DFT results

[transition-state theory on r2SCAN+rVV10] a-Al2O3 substrate with 7.2 OH per nm² after the Ru(PhEt)(Et-chd) precursor has reacted with a surface O-H group to give bound O-Ru(PhEt)(Et-chd·H), reaction Ru(PhEt)(Et-chd·H)* + H2 → Ru(Et-chd·H)(H2)* + PhEt (with further changes of bonds), 1.11 nm² supercell, gas pressure 10 Pa (remark: not checked against measurements; a higher saddle may lie on the way; a lower path may exist; one patch of a glass that a learned potential made; the slab has a lower form): Arrhenius activation energy of the reaction from the adsorbed state (250 °C) = 0.26 eV, log10 of the prefactor of the reaction from the adsorbed state in s⁻¹ (250 °C) = 11.7, log10 of the rate constant of the reaction from the adsorbed state in s⁻¹ (250 °C) = 9.1, log10 of the reaction probability per collision (250 °C) = -3.5
[transition-state theory on optB88-vdW//r2SCAN+rVV10] bare W(110), reaction MoCl5 → MoCl4* + Cl* at a full inhibitor layer of methanesulfonic acid (bound by MeSO3H → CH3SO3* + ½ H2; 6.1 per nm²), less one molecule per cell,, 1.48 nm² cell, gas at 10 Pa (remark: not checked against measurements; from a constrained structure, not a true saddle; the inhibitors move aside, over an unknown barrier; with estimated vibrations): Arrhenius activation energy of the reaction from the adsorbed state (400 °C) = 2.48 eV, log10 of the rate constant of the reaction from the adsorbed state in s⁻¹ (400 °C) = -5.4, log10 of the reverse rate constant in s⁻¹ (400 °C) = -3.0, log10 of the forward rate per site in s⁻¹, ignoring the reverse reaction (400 °C) = -5.4
[transition-state theory on ωB97M-V//r2SCAN+rVV10] NH2/OH/NH-terminated amorphous Si2N2O (1.7, 3.4 and 3.4 groups/nm², respectively), reaction O-H* + B2H6 → O-BH2* + BH3* + H2 (with further changes of bonds), 1.18 nm² supercell, gas pressure 10 Pa (remark: r2SCAN+rVV10 missed its lab check on sticking probabilities; a lower path may exist; its edge-sharing tetrahedra may be unusually reactive; one patch of a glass that a learned potential made; other bonds change too; the slab has a lower form): Arrhenius activation energy of the reaction from the adsorbed state (250 °C) = 0.90 eV, log10 of the rate constant of the reaction from the adsorbed state in s⁻¹ (250 °C) = 2.8, log10 of the reverse rate constant in s⁻¹ (250 °C) = 3.6, log10 of the reaction probability per collision (250 °C) = -9.1
[transition-state theory on ωB97M-V//r2SCAN+rVV10] AlN(0001), with NH2 on three in four of the top Al atoms and NH3 on the rest, carrying the product of N-H* + Mo(NtBu)2(NMe2)2 → N-Mo(NtBu)2(NMe2)* + HNMe2, reaction Mo(NtBu)2(NMe2)* + H2 → MoH(NtBu)2* + HNMe2, 1.00 nm² cell, gas at 10 Pa (remark: not checked against measurements; the adsorbed and transition states count from slightly different forms of the surface; the polar slab has an unscreened field; the precursor's own reaction is doubtful; the reference surface relaxed to a lower form): Arrhenius activation energy of the reaction from the adsorbed state (250 °C) = 1.88 eV, log10 of the rate constant of the reaction from the adsorbed state in s⁻¹ (250 °C) = -8.8
[transition-state theory on optB88-vdW//r2SCAN+rVV10] clean Mo(110), reaction MoO2(acac)2 → C10H13MoO6* + H* (by C-H scission; MoO2(acac)2 = bis(acetylacetonato)dioxomolybdenum) at a full inhibitor layer of (dimethylamino)trimethylsilane (bound by SiMe3(NMe2) → SiC5H14N* + ½ H2; 2.0 per nm²), 1.54 nm² supercell, gas pressure 10 Pa (remark: not checked against measurements; a higher saddle may lie on the way; an unconfirmed saddle; the inhibitors move aside, over an unknown barrier; with estimated vibrations): Arrhenius activation energy of the reaction from the adsorbed state (250 °C) = 0.45 eV, log10 of the rate constant of the reaction from the adsorbed state in s⁻¹ (250 °C) = 8.8, log10 of the reverse rate constant in s⁻¹ (250 °C) = -5.8, log10 of the reaction probability per collision (250 °C) = 0.0
[transition-state theory on r2SCAN+rVV10] a-SiO2 with an OH site density of 4.1 sites/nm², reaction O-H* + Ru(PhEt)(Et-chd) → O-Ru(PhEt)(Et-chd·H)* (Ru(PhEt)(Et-chd) = (1-ethyl-1,4-cyclohexadiene)(ethylbenzene)ruthenium), 1.45 nm² supercell, gas pressure 10 Pa (remark: this method missed its lab check on sticking probabilities; a higher saddle may lie on the way; a lower path may exist; an approximate top, which may be no true saddle; one patch of a glass that a learned potential made; the adsorbed and transition states count from slightly different forms of the surface; the slab has a lower form): Arrhenius activation energy of the reaction from the adsorbed state (250 °C) = 0.48 eV, log10 of the prefactor of the reaction from the adsorbed state in s⁻¹ (250 °C) = 12.7, log10 of the rate constant of the reaction from the adsorbed state in s⁻¹ (250 °C) = 8.0, log10 of the forward rate per site in s⁻¹, ignoring the reverse reaction (250 °C) = 3.9
[transition-state theory on HSE06-D3(BJ)//r2SCAN+rVV10] a-TiO2 with an OH site density of 4.1 sites/nm², reaction O-[C6H11]* + Ru(EtCp)2 → O-Ru(EtCp)* + [C6H11]EtCp (Ru(EtCp)2 = bis(ethylcyclopentadienyl)ruthenium) at a full inhibitor layer of 3-hexyne (bound by hexyne + H* → C6H11*; 2.7 per nm²), 1.46 nm² supercell, gas pressure 10 Pa (remark: not checked against measurements; a higher saddle may lie on the way; an unconfirmed saddle; one patch of a glass that a learned potential made; with estimated vibrations): Arrhenius activation energy of the reaction from the adsorbed state (250 °C) = 3.41 eV, log10 of the rate constant of the reaction from the adsorbed state in s⁻¹ (250 °C) = -20.1, log10 of the reverse rate constant in s⁻¹ (250 °C) = -3.7, log10 of the reaction probability per collision (250 °C) = -32.7
[transition-state theory on optB88-vdW//r2SCAN+rVV10] bare TiN(100), reaction pyridine → C5H4N* + H* (by C-H scission, on the surface's metal atoms), 1.16 nm² cell, gas at 10 Pa (remark: r2SCAN+rVV10 missed its lab check on sticking probabilities; its electronic state is in doubt): Arrhenius activation energy of the reaction from the adsorbed state (250 °C) = 1.06 eV, log10 of the rate constant of the reaction from the adsorbed state in s⁻¹ (250 °C) = 4.0, log10 of the reverse rate constant in s⁻¹ (250 °C) = 7.2, log10 of the reaction probability per collision (250 °C) = -4.1
[transition-state theory on r2SCAN+rVV10] clean Ru(0001), reaction HfCp(NMe2)3 → C11H22HfN3* + H* (by C-H scission; HfCp(NMe2)3 = (cyclopentadienyl)tris(dimethylamido)hafnium) at a full inhibitor layer of trimethoxy(propyl)silane (bound by Si(nPr)(OMe)3 → SiC6H15O3* + ½ H2; 1.9 per nm²), less one molecule per cell,, 1.57 nm² supercell, gas pressure 10 Pa (remark: not checked against measurements; with estimated vibrations): Arrhenius activation energy of the reaction from the adsorbed state (250 °C) = 0.64 eV, log10 of the prefactor of the reaction from the adsorbed state in s⁻¹ (250 °C) = 13.1, log10 of the rate constant of the reaction from the adsorbed state in s⁻¹ (250 °C) = 7.0, log10 of the reverse rate constant in s⁻¹ (250 °C) = 5.2, log10 of the reaction probability per collision (250 °C) = 0.0
[transition-state theory on HSE06-D3(BJ)//r2SCAN+rVV10] NH2/NH-terminated amorphous Si3N4 (4.3 NH2/nm², 4.3 NH/nm²), reaction N-H* + Hf(NMe2)4 → N-Hf(NMe2)3* + HNMe2 (Hf(NMe2)4 = tetrakis(dimethylamido)hafnium) at a full inhibitor layer of dichlorodimethylsilane (bound by SiMe2Cl2 + H* → SiC2H6Cl* + HCl; 2.6 per nm²), 1.16 nm² supercell, gas pressure 10 Pa (remark: not checked against measurements; its edge-sharing tetrahedra may be unusually reactive; one patch of a glass that a learned potential made; the slab has a lower form; with estimated vibrations): Arrhenius activation energy of the reaction from the adsorbed state (250 °C) = 1.85 eV, log10 of the rate constant of the reaction from the adsorbed state in s⁻¹ (250 °C) = -9.3, log10 of the reverse rate constant in s⁻¹ (250 °C) = 12.4, log10 of the reaction probability per collision (250 °C) = -21.5
[transition-state theory on HSE06-D3(BJ)//r2SCAN+rVV10] H-terminated Si0.5Ge0.5(100)-(2×1) (one H per dimer atom), reaction Ge-H* + AsH3 → Ge-AsH2* + H2, 1.22 nm² supercell, gas pressure 10 Pa (remark: r2SCAN+rVV10 missed its lab check on sticking probabilities; one random arrangement of the alloy; with estimated vibrations): Arrhenius activation energy of the reaction from the adsorbed state (250 °C) = 1.94 eV, log10 of the rate constant of the reaction from the adsorbed state in s⁻¹ (250 °C) = -6.5, log10 of the reverse rate constant in s⁻¹ (250 °C) = -7.3, log10 of the reaction probability per collision (250 °C) = -18.5
[transition-state theory on HSE06-D3(BJ)//r2SCAN+rVV10] amorphous Ta2O5 with 4.7 OH per nm², reaction O-H* + HfCl4 → O-HfCl3* + HCl at a full inhibitor layer of aniline (bound by aniline + OH* → C6H6N* + H2O; 3.9 per nm²), less one molecule per cell,, 1.27 nm² cell, gas at 10 Pa (remark: not checked against measurements; one patch of a glass that a learned potential made; the slab has a lower form; with estimated vibrations): Arrhenius activation energy of the reaction from the adsorbed state (250 °C) = 0.93 eV, log10 of the rate constant of the reaction from the adsorbed state in s⁻¹ (250 °C) = 4.2, log10 of the reverse rate constant in s⁻¹ (250 °C) = 8.1, log10 of the reaction probability per collision (250 °C) = -1.5
[transition-state theory on r2SCAN+rVV10] a-HfO2 with an OH site density of 6.7 sites/nm², reaction EtI → I* + C2H5* (EtI = iodoethane), 1.19 nm² supercell, gas pressure 10 Pa (remark: this method missed its lab check on sticking probabilities; one patch of a glass that a learned potential made; with estimated vibrations): Arrhenius activation energy of the reaction from the adsorbed state (250 °C) = 1.06 eV, log10 of the prefactor of the reaction from the adsorbed state in s⁻¹ (250 °C) = 12.8, log10 of the rate constant of the reaction from the adsorbed state in s⁻¹ (250 °C) = 2.6, log10 of the reverse rate constant in s⁻¹ (250 °C) = -2.8, log10 of the forward rate per site in s⁻¹, ignoring the reverse reaction (250 °C) = -2.4
[transition-state theory on rev-vdW-DF2//r2SCAN+rVV10] clean Cu(111), reaction Hf(NO3)4 → HfN4O12* (with its ring open) at a full inhibitor layer of butanethiol (bound by BuSH → C4H9S* + ½ H2; 6.1 per nm²), 1.48 nm² supercell, gas pressure 10 Pa (remark: not checked against measurements; a higher saddle may lie on the way; a surface atom is drawn up, over an unknown barrier; an unconfirmed saddle; with estimated vibrations): Arrhenius activation energy of the reaction from the adsorbed state (250 °C) = 2.71 eV, log10 of the rate constant of the reaction from the adsorbed state in s⁻¹ (250 °C) = -13.1, log10 of the reaction probability per collision (250 °C) = -25.4
[transition-state theory on r2SCAN+rVV10] (0001) surface of wurtzite CoO bearing 5.7 bridging OH groups per square nanometre, representing cobalt native oxide, reaction Ru(tmm)(CO)3 → C7H5O3Ru* + H* (by C-H scission, and then H2O leaves to the gas; Ru(tmm)(CO)3 = tricarbonyl(trimethylenemethane)ruthenium) at a full inhibitor layer of acetylacetone (enol) (bound by Hacac + OH* → C5H7O2* + H2O; 2.8 per nm²), less one molecule per cell,, 1.40 nm² supercell, gas pressure 10 Pa (remark: not checked against measurements; an unconfirmed saddle; other bonds change too; with estimated vibrations): Arrhenius activation energy of the reaction from the adsorbed state (250 °C) = 0.67 eV, log10 of the prefactor of the reaction from the adsorbed state in s⁻¹ (250 °C) = 12.6, log10 of the rate constant of the reaction from the adsorbed state in s⁻¹ (250 °C) = 6.2, log10 of the reverse rate constant in s⁻¹ (250 °C) = 11.4, log10 of the reaction probability per collision (250 °C) = -8.3
[transition-state theory on r2SCAN+rVV10] hydroxylated monoclinic ZrO2(-111) with 4.5 bridging OH nm⁻², reaction O-H* + HfCl4 → O-HfCl3* + HCl at a full inhibitor layer of acetylacetone (enol) (bound by Hacac + OH* → C5H7O2* + H2O; 3.0 per nm²), 1.33 nm² supercell, gas pressure 10 Pa (remark: not checked against measurements; from a constrained structure, not a true saddle; with estimated vibrations): Arrhenius activation energy of the reaction from the adsorbed state (250 °C) = 0.38 eV, log10 of the prefactor of the reaction from the adsorbed state in s⁻¹ (250 °C) = 12.3, log10 of the rate constant of the reaction from the adsorbed state in s⁻¹ (250 °C) = 8.7, log10 of the reaction probability per collision (250 °C) = -5.3